Calculated properties

With PBEsol ΔSCF on r²SCAN geometries, we obtain for a complex of a C interstitial and O at an interstitial site in 4H-silicon carbide (4H polytype, charge -2, on the C site with 4 Si at 1.88 to 1.90 Å, atom: Si with 1 O at 1.86 Å and 5 C at 1.86 to 2.36 Å, 1.9 Å from the defect) (remark: such values missed their lab check; the frozen core may make Si's shifts 10 to 20% too large) a Si 2p BE shift referenced to the same crystallographic site in the pristine host of -1.00 eV and a Si 2p BE shift referenced to the mean over Si sites in the pristine host of -0.98 eV.
With PBEsol ΔSCF on HSE06 geometries, we obtain for a Si atom (bonded to 1 F at 1.61 Å, 2 O at 1.63 Å and 1 Si at 2.32 Å; bonded to the added F; 1.3 Å into the amorphous SiO2 from the interface) at a Si dangling bond (backed by two O and one Si) with added F (charge 0; 1.6 Å into the amorphous SiO2 from the interface) in a stack of SiO2/Si(111) stack (remark: atoms' shifts narrowly missed their lab check; one small model of the interface; the frozen core made Si's shifts 12% too large in test molecules) a Si 2p core-level shift relative to the same atom in the defect-free structure of 0.92 eV, an initial-state contribution to the Si 2p core-level shift relative to the same atom without the defect of 0.77 eV and a final-state contribution to the Si 2p core-level shift relative to the same atom without the defect of 0.15 eV.
Calculations on a Si atom (bonded to 3 N at 1.79 to 2.07 Å; 3.5 Å from the defect's centre; 6.2 Å into the amorphous Si3N4 from the other interface) at an N vacancy (charge -3; 4.6 Å into the amorphous Si3N4 from the interface) in a stack of SiO2 on Si3N4 with PBEsol ΔSCF on HSE06 geometries (remark: atoms' shifts narrowly missed their lab check; one small model of the interface; atoms move off their sites; the frozen core made Si's shifts 12% too large in test molecules; not converged with the cell's size) yield a Si 2p core-level shift relative to the same atom in the defect-free structure of -3.00 eV and an initial-state contribution to the Si 2p core-level shift relative to the same atom without the defect of -2.78 eV.
Calculations on a Si atom (bonded to 3 O at 1.61 to 1.63 Å and 1 Si at 2.36 Å; 1.2 Å from the defect's centre; 4.2 Å into the amorphous SiO2 from the interface at the C face (000-1) of 4H-SiC) at an O vacancy (charge 0; 3.4 Å into the amorphous SiO2 from the interface at the C face (000-1) of 4H-SiC) in a stack of nitrided SiO2 on the polar faces of 4H-SiC with PBEsol ΔSCF on HSE06 geometries (remark: atoms' shifts narrowly missed their lab check; one small model of the interface; the frozen core made Si's shifts 12% too large in test molecules) yield a Si 2p core-level shift relative to the same atom in the defect-free structure of -0.45 eV, an initial-state contribution to the Si 2p core-level shift relative to the same atom without the defect of -0.05 eV and a final-state contribution to the Si 2p core-level shift relative to the same atom without the defect of -0.40 eV.
With HSE06 ΔSCF, we obtain for a Si atom (bonded to 4 Si at 2.34 to 2.62 Å; 0.6 Å from the defect's centre; 4.2 Å into the Si from the interface) at a Si vacancy (charge 0; 4.6 Å into the Si from the interface) in a stack of HfO2 on Si(001) (remark: atoms' shifts narrowly missed their lab check; one small model of the interface; atoms move off their sites; the defect has rebonded away from its first site; the frozen core made Si's shifts 12% too large in test molecules) a binding-energy shift of the Si 2p photoemission line from its mean position in the defect-free Si interior of 0.43 eV.
With HSE06 ΔSCF, we obtain for a Si atom (bonded to 1 H at 1.79 Å and 4 C at 1.90 to 1.95 Å; bonded to the added H; 5.8 Å into the 4H-SiC from the interface at the Si face (0001) of 4H-SiC) at interstitial H (charge -1; 5.2 Å into the 4H-SiC from the interface at the Si face (0001) of 4H-SiC) in a stack of 4H-SiC(0001)/Al2O3 interface structure (remark: atoms' shifts narrowly missed their lab check; one small model of the interface; the frozen core made Si's shifts 12% too large in test molecules) a Si 2p XPS peak shift toward higher binding energy relative to the mean line inside defect-free 4H-SiC of -0.52 eV.
With PBEsol ΔSCF on HSE06 geometries, we obtain for a Si atom (bonded to 3 O at 1.60 to 1.97 Å and 1 Si at 2.39 Å; 0.9 Å from the defect's centre; 2.0 Å into the amorphous SiO2 from the interface at the N face (000-1) of GaN) at an O vacancy (charge 0; 2.7 Å into the amorphous SiO2 from the interface at the N face (000-1) of GaN) in a stack of SiO2 on the polar faces of GaN (remark: atoms' shifts narrowly missed their lab check; one small model of the interface; the frozen core made Si's shifts 12% too large in test molecules) a Si 2p CLS vs. mean BE inside defect-free a-SiO2 of -0.20 eV, a Si 2p core-level shift in the initial-state approximation, relative to the average for atoms inside the amorphous SiO2 in the absence of the defect of 0.73 eV and a core-hole relaxation contribution to the Si 2p chemical shift vs. the defect-free a-SiO2 interior average of -0.93 eV.
Calculations on a complex of a Si antisite on the Hf site and H at an interstitial site in zircon-type hafnium silicate (charge -1, atom: Si with 1 H at 1.40 Å and 3 O at 1.67 to 1.72 Å, part of the defect) with HSE06 ΔSCF on r²SCAN geometries (remark: such values missed their lab check; the frozen core may make Si's shifts 10 to 20% too large) yield a ΔE_B(Si 2p) relative to the perfect crystal of 0.03 eV.
Calculations on a complex of a Si dopant on an As site and a Si dopant on a Ga site in zinc blende gallium arsenide in F-43m (charge 0, atom: Si with 1 Si at 2.34 Å and 3 As at 2.40 to 2.41 Å, part of the defect) with PBEsol ΔSCF on r²SCAN geometries (remark: such values missed their lab check; one k-point can split like atoms by about 0.3 eV; the frozen core may make Si's shifts 10 to 20% too large; less sure, as charge may have moved towards the hole) yield a Si 2p binding energy minus that of silicon substituting for gallium in charge state +1 of -0.60 eV.
Calculations on a Si atom (bonded to 3 O at 1.63 to 1.65 Å and 1 Si at 2.37 Å; 1.4 Å from the defect's centre; 5.6 Å into the amorphous SiO2 from the interface) at an O vacancy (charge 0; 5.7 Å into the amorphous SiO2 from the interface) in a stack of amorphous InGaZnO4 capped with amorphous SiO2 (model no. 2) with HSE06 ΔSCF (remark: atoms' shifts narrowly missed their lab check; one small model of the interface; the frozen core made Si's shifts 12% too large in test molecules) yield a Si 2p CLS vs. mean BE inside defect-free a-SiO2 of -0.38 eV.
Calculations on a Si atom (bonded to 2 Si at 2.36 Å and 1 Ge at 2.48 Å; 2.1 Å from the defect's centre; 6.0 Å into the Si0.5Ge0.5 from the interface) at a Ge vacancy (charge -2; 4.9 Å into the Si0.5Ge0.5 from the interface) in a stack of epi-Si0.5Ge0.5 on (001) Si with no strain relaxation with HSE06 ΔSCF (remark: atoms' shifts narrowly missed their lab check; one small model of the interface; the frozen core made Si's shifts 12% too large in test molecules) yield a Si 2p XPS chemical shift relative to the average binding energy inside defect-free Si0.5Ge0.5 of -0.81 eV.
Calculations on a Si atom (bonded to 1 O at 1.65 Å, 2 N at 1.75 to 1.80 Å and 1 Si at 2.48 Å; 1.4 Å from the defect's centre; 3.8 Å into the amorphous Si4O5N2 from the interface) at an O vacancy (charge 0; 4.2 Å into the amorphous Si4O5N2 from the interface) in a stack of Si4O5N2/Si(001) stack with PBEsol ΔSCF on HSE06 geometries (remark: atoms' shifts narrowly missed their lab check; one small model of the interface; the frozen core made Si's shifts 12% too large in test molecules; includes this model's interface dipole) yield a binding-energy shift of the Si 2p photoemission line from its mean position in the defect-free Si interior of 2.96 eV, a Si 2p initial-state shift with respect to the average binding energy in the interior of the silicon without the defect of 1.62 eV and a total minus initial-state Si 2p binding energy shift, both relative to the interior average of the defect-free Si of 1.34 eV.